DFT results

formula & case & theory & Wiberg bond order (WBO) of the hafnium–oxygen bond to the leaving group & intrinsic atomic orbital partial charge on the central hafnium atom [e] & q$_{IAO}$(leaving O) [e] \\
\hline
second transition state for Hf–O bond cleavage in the HfO$_2$ cluster model HfF$_3$-OHf(OH)$_3$ by HF and H$_3$O⁺ in aqueous solution & 3 further explicit waters, etchant at 1 mol/L, its parts already together, a path on which the metal first binds the new group; at this point: Hf-O breaks & ωB97M-V/SMD//B3LYP-D4 & 0.12 & 1.90 & -0.81 \\